Within r2SCAN, the (101) surface plane of titanium molybdenum boride (TiMoB3) (space group Cmcm, #63) is found to have a surface energy σ of 2.95 J/m^2. The (010) surface of BiHf7O16 (space group P1) was studied in r2SCAN (remark: may be polar), where its surface energy σ equals 1.20 J/m^2. The (100) surface plane of PtCuBe2 intermetallic (space group P2_1, #4) was studied in r2SCAN, where its surface energy σ equals 1.60 J/m^2. The (101) surface of K3PdH3 (space group P42/mnm) was studied in r2SCAN (remark: may be polar), where its surface energy σ equals 0.33 J/m^2. Within r2SCAN+rVV10, the (201) surface plane of Sr3PtBi2 intermetallic (space group Pnma, #62) is found to have a surface energy σ of 0.73 J/m^2. The (120) surface plane of tetragonal palladium sulfide was studied in r2SCAN, where its surface energy σ equals 0.89 J/m^2. The (001) surface plane of orthorhombic barium metaniobate (space group C222_1, #20) was studied in r2SCAN, where its surface energy σ equals 0.97 J/m^2. Within r2SCAN+U+rVV10, the (001) surface plane of strontium copper niobium oxide (Sr3CuNb2O9) (space group C2/m, #12) is found to have a surface energy σ of 1.18 J/m^2. The (010) surface of BaSrC3 (space group Cm) was studied in r2SCAN+rVV10, where its surface energy σ equals 1.28 J/m^2. Within r2SCAN, the (0001) surface plane of gallium tantalum nitride (GaTaN2) (space group R3m, #160) (remark: may be polar) is found to have a surface energy σ of 0.97 J/m^2. Within r2SCAN+U, the (013) surface plane of lithium cuprate (space group Immm, #71) is found to have a surface energy σ of 0.88 J/m^2. Within r2SCAN, the (112) surface of CaPt2Al2 (space group I4/mmm) is found to have a surface energy σ of 1.30 J/m^2.